Simulation summary

Within DFT-PBEsol, the band of the symmetric Ru-F stretch of F bonded to three Ru (one mode per cell) at the reacting site before the step F* + H* → HF (earlier: HF dissociates at a bond to H) on clean Ru(0001) (cell area 1.0 nm²) (remark: such values missed their lab check in r2SCAN+rVV10) is found to have a harmonic wavenumber of 381 1/cm.
Within LAK on r2SCAN geometries, an O atom (bonded to 1 In, 1 Ga and 2 Zn; 3.39 Å from the defect) at interstitial H (charge +1; as a hydroxyl; nearest metals Zn at 2.3 Å, Zn at 2.4 Å, In at 2.6 Å, Zn at 2.7 Å and Ga at 2.9 Å) in amorphous InGaZnO4 of low density (4.75 g/cm³) (remark: such values missed their lab check; a learned potential made the glass) is found to have a ¹⁷O C_Q of -2.79 MHz.
Within r2SCAN+rVV10, the reaction O-H* + SiMe3(NEt2) → O-SiMe3* + HNEt2 (first ligand exchange) on amorphous SiO2 with 4.1 OH per nm² (1.45 nm² cell) (remark: one patch of a glass that a learned potential made; the reference surface relaxed to a lower form; the saddle covers only a later part of the step) is found to have a zero-point vibrational correction to Ea, from the start of the path of 0.01 eV and a difference in zero-point energy between the transition state and the separated reactants of 0.05 eV.
Within rev-vdW-DF2//r2SCAN+rVV10, the etch step *MoOF2 + *F → MoOF3(g) (the Mo is an adatom, and takes F from the terrace) on Mo(110) with 8.0 F/nm² on the terrace (1.12 nm² surface cell) (remark: not checked against measurements; a structure isn't fully relaxed; the open-shell product is less sure) is found to have a ΔE_des of the gaseous product of 3.36 eV and a desorption energy of the gas-phase product from its most stable adsorbed configuration found of 3.70 eV.
A Tc_i center in c-elemental silicon (charge -1, spin 1, about Td symmetry, nucleus: Si with 4 Si at 2.35 to 2.36 Å, 8.17 Å from the atom with the most spin, mean of 12 alike) was studied in r2SCAN on HSE06 geometries (remark: sensitive to the k-mesh; the isotropic part lacks core polarization), where its ²⁹Si isotropic hyperfine coupling constant equals -2.88 MHz and its anisotropic ²⁹Si hyperfine constant b (A∥ = a + 2b) equals -0.23 MHz.
Within DFT-PBEsol, the band of the Ge-H stretch of GeH bonded to three Ge (one mode per cell) at the reacting site after the step Ge-H* + HfCl4 → Ge-HfCl3* + HCl on Ge(100)-(2×1):H with one H bonded to each Ge of every dimer (cell area 1.3 nm²) (remark: the product may have lower forms) is found to have a bond length averaged over the stretching bonds of 1.554 Å.